First-principles data

P1 Pd2 Si1 Sr1 in I4mm | r2SCAN meta-GGA | unit-cell parameter a 4.260 Å | cell parameter along the c axis 9.905 Å | crystallographic density D_x 6.644 g/cc | mean NN distance 2.554 Å
S1 Se1 Te4 Zn6 in I222, biaxial ε_∥ = -0.8%, (010) plane | HSE06 hybrid DFT | unit-cell parameter a 4.222 Å | b-axis lattice constant 7.157 Å | cell parameter along the c axis 18.73 Å | crystallographic density D_x 5.948 g/cc | mean NN distance 2.558 Å | shortest bond length from S to its first coordination sphere 2.448 Å
S1 Se5 Zr3 in P3m1 | rVV10 | unit-cell parameter a 3.802 Å | cell parameter along the c axis 18.36 Å | crystallographic density D_x 5.062 g/cc | mean NN distance 2.694 Å
Al3 Rh1 Sc3 Sn2 in P-62m | r2SCAN meta-GGA | unit-cell parameter a 6.978 Å | cell parameter along the c axis 4.151 Å | crystallographic density D_x 5.276 g/cc | mean NN distance 2.690 Å
ScInN2 in P-4m2, -0.75% uniaxial strain along [001] | r2SCAN meta-GGA | unit-cell parameter a 3.525 Å | cell parameter along the c axis 4.844 Å | crystallographic density D_x 5.180 g/cc | mean NN distance 2.122 Å | shortest bond length from N to its first coordination sphere 2.105 Å | largest N–ligand distance in the first coordination shell 2.173 Å
CdO in Fm-3m | r2SCAN meta-GGA | unit-cell parameter a 4.706 Å | crystallographic density D_x 8.184 g/cc | mean NN distance 2.353 Å | shortest bond length from O to its first coordination sphere 2.353 Å | largest O–ligand distance in the first coordination shell 2.353 Å; vs lab value: a = 4.68 Å (cubic), density = 8.15 g/cm³ (rock-salt)
N1 Sc2 Ti1 Zn1 in P4/mmm | r2SCAN meta-GGA | unit-cell parameter a 4.356 Å | cell parameter along the c axis 4.136 Å | crystallographic density D_x 4.594 g/cc | mean NN distance 2.299 Å
Bi1 S6 Sb3 in Cm | rVV10 | unit-cell parameter a 20.12 Å | b-axis lattice constant 3.975 Å | cell parameter along the c axis 7.056 Å | crystallographic density D_x 4.812 g/cc | mean NN distance 2.662 Å | β (conventional cell) 110.4 °
Ag2 Ga3 Li1 O6 in C2/m | r2SCAN meta-GGA | unit-cell parameter a 5.169 Å | b-axis lattice constant 8.953 Å | cell parameter along the c axis 6.276 Å | crystallographic density D_x 6.279 g/cc | mean NN distance 1.984 Å | β (conventional cell) 106.0 °
Cd3Mg2SeTe4 in I-4m2, at 4 GPa | r2SCAN meta-GGA | unit-cell parameter a 4.470 Å | cell parameter along the c axis 30.43 Å | crystallographic density D_x 5.327 g/cc | mean NN distance 2.685 Å | shortest bond length from Se to its first coordination sphere 2.548 Å | largest Se–ligand distance in the first coordination shell 2.548 Å
CoAsO4 in C2/m, +1.2% biaxial strain in the (100) plane | r²SCAN+D3(BJ) | unit-cell parameter a 10.18 Å | b-axis lattice constant 2.858 Å | cell parameter along the c axis 4.897 Å | crystallographic density D_x 5.236 g/cc | mean NN distance 1.859 Å | shortest bond length from As to its first coordination sphere 1.816 Å
Ga2 P1 Sb1 in C2/m | GGA-PBEsol | unit-cell parameter a 6.338 Å | b-axis lattice constant 3.679 Å | cell parameter along the c axis 7.108 Å | crystallographic density D_x 6.159 g/cc | mean NN distance 2.618 Å | β (conventional cell) 108.1 °